Simulation summary

1. ZrVCu2Pb4 [P4mm]: PET-OMat-S (machine-learned potential) elastic tensor component C11 101.1 GPa, elastic tensor component C12 49.42 GPa, elastic tensor component C13 46.25 GPa, elastic tensor component C33 101.3 GPa, elastic tensor component C44 0.08 GPa
2. ScFe2CoC [P4/mmm]: HSE06 hybrid DFT (remark: doubtful: the cell is unstable against strain in DFT) elastic tensor component C11 187.7 GPa, elastic tensor component C12 52.29 GPa, elastic tensor component C13 79.16 GPa, elastic tensor component C33 256.1 GPa, elastic tensor component C44 -198.2 GPa
3. La4RhAu2In [R-3m]: MACE-MPA-0 (machine-learned potential) elastic tensor component C11 60.21 GPa, elastic tensor component C12 57.14 GPa, elastic tensor component C13 40.87 GPa, elastic tensor component C33 87.03 GPa, elastic tensor component C44 11.41 GPa
4. Zr3TiSe8 [P-43m]: MACE-MPA-0 (machine-learned potential) elastic tensor component C11 122.1 GPa, elastic tensor component C12 56.32 GPa, elastic tensor component C44 -49.72 GPa
5. HgSn4Se5 [R-3m]: PET-OMat-S (machine-learned potential) elastic tensor component C11 50.00 GPa, elastic tensor component C12 54.89 GPa, elastic tensor component C13 39.33 GPa, elastic tensor component C33 63.18 GPa, elastic tensor component C44 -27.57 GPa
6. Ca2SnO4 [I4/mmm], at 16 GPa: HSE06 hybrid DFT (remark: doubtful: two programs disagree under PBEsol) elastic tensor component C11 378.4 GPa, Poisson's ratio (Hill) 0.305, longitudinal sound speed in the polycrystalline material 8.051 km s⁻¹
7. Ag3TlZrS4 [P-43m], on the lattice of Ag3TlTiS4: PET-OMAD-S (machine-learned potential) elastic tensor component C11 78.69 GPa, elastic tensor component C12 39.44 GPa, elastic tensor component C44 -3.89 GPa
8. W2CoCuAl4 [R-3m]: EAM (force field) elastic tensor component C11 118.3 GPa, elastic tensor component C12 84.87 GPa, elastic tensor component C13 64.51 GPa, elastic tensor component C33 138.5 GPa, elastic tensor component C44 -5.43 GPa
9. Sc2Ru6B [Fm-3m]: PET-MAD-S 1.6 (machine-learned potential) elastic tensor component C11 73.77 GPa, elastic tensor component C12 271.2 GPa, elastic tensor component C44 13.44 GPa
10. TaIr3Ga2 [P4/mmm], at 5 GPa: HSE06 hybrid DFT (remark: doubtful) elastic tensor component C11 500.1 GPa
11. HfPdNiAl [F-43m], on the lattice of HfPdAuAl: MACE-MPA-0 (machine-learned potential) elastic tensor component C11 106.2 GPa, elastic tensor component C12 81.98 GPa, elastic tensor component C44 -518.3 GPa
12. Cr2MoZn12 [I4/m]: PET-OMat-S (machine-learned potential) elastic tensor component C11 118.4 GPa, elastic tensor component C12 53.58 GPa, elastic tensor component C13 69.20 GPa, elastic tensor component C33 125.0 GPa, elastic tensor component C44 49.23 GPa
13. Pb2GeSiP4 [I-4]: PET-OMat-S (machine-learned potential) elastic tensor component C11 109.1 GPa, elastic tensor component C12 58.89 GPa, elastic tensor component C13 39.15 GPa, elastic tensor component C33 39.23 GPa, elastic tensor component C44 16.89 GPa
14. Ba2CdF6 [I4/mmm]: PET-MAD-S 1.6 (machine-learned potential) elastic tensor component C11 128.9 GPa, elastic tensor component C12 14.10 GPa, elastic tensor component C13 48.22 GPa, elastic tensor component C33 51.05 GPa, elastic tensor component C44 -30.66 GPa
15. ZrOI2 [R3m], on the lattice of ThOI2: rev-vdW-DF2 elastic tensor component C11 -138.7 GPa, elastic tensor component C12 210.8 GPa, elastic tensor component C13 -3.79 GPa, elastic tensor component C33 5.93 GPa, elastic tensor component C44 7.06 GPa
16. Zr7Mo [I4/mmm]: EAM (force field) elastic tensor component C11 204.3 GPa, elastic tensor component C12 32.74 GPa, elastic tensor component C13 115.8 GPa, elastic tensor component C33 138.4 GPa, elastic tensor component C44 75.18 GPa
17. Ti5Nb4Ir [P4/mmm]: PET-OMAD-S (machine-learned potential) elastic tensor component C11 149.4 GPa, elastic tensor component C12 158.2 GPa, elastic tensor component C13 107.0 GPa, elastic tensor component C33 161.1 GPa, elastic tensor component C44 18.45 GPa
18. ZrGe4SiN8 [I-4]: PET-OMat-S (machine-learned potential) (remark: doubtful: the cell is unstable against strain in DFT) elastic tensor component C11 185.9 GPa, elastic tensor component C12 202.0 GPa, elastic tensor component C13 140.1 GPa, elastic tensor component C33 221.0 GPa, elastic tensor component C44 80.77 GPa
19. LaN2 [Fm-3m]: MACE-MPA-0 (machine-learned potential) (remark: doubtful: the cell is unstable against strain in DFT) elastic tensor component C11 102.7 GPa, elastic tensor component C12 131.9 GPa, elastic tensor component C44 52.84 GPa
20. TiRhAgAl [I-4m2]: DFT (PBEsol) (remark: doubtful: the cell is unstable against strain in DFT) elastic tensor component C11 164.6 GPa, elastic tensor component C12 187.4 GPa, elastic tensor component C13 135.4 GPa, elastic tensor component C33 222.6 GPa, elastic tensor component C44 26.48 GPa
21. ZrW2O8 [P-3m1]: MACE-MPA-0+D3(BJ) (machine-learned potential) elastic tensor component C11 80.04 GPa, elastic tensor component C12 57.27 GPa, elastic tensor component C13 20.86 GPa, elastic tensor component C33 30.60 GPa, elastic tensor component C44 1.29 GPa
22. BaLuTe2H [P4/mmm]: HSE06 hybrid DFT (remark: doubtful: the differences between the cells may be largely numerical noise or rounding) elastic tensor component C11 112.7 GPa, elastic tensor component C12 29.66 GPa, elastic tensor component C13 12.99 GPa
23. UZn2Ge2 [I4/mmm]: SevenNet-0 (machine-learned potential) elastic tensor component C11 100.4 GPa, elastic tensor component C12 74.47 GPa, elastic tensor component C13 57.61 GPa, elastic tensor component C33 118.6 GPa, elastic tensor component C44 -16.87 GPa
24. Ba2AuSe2Br [R-3m]: DFT (PBEsol) (remark: doubtful: the cell is unstable against strain in DFT) elastic tensor component C11 41.53 GPa, elastic tensor component C12 28.27 GPa, elastic tensor component C13 21.92 GPa, elastic tensor component C33 34.45 GPa, elastic tensor component C44 -7.25 GPa